revPBE predicts that Bi on the W site in a sheet of tungsten telluride (under -0.75% of biaxial strain in its plane, 25% Bi) has a work function of 4.3 eV. GGA-PBE gives the (11-20) surface of Na6SiTe (P-6m2) (5.3 Å film) (remark: doubtful) a work function of 2.3 eV.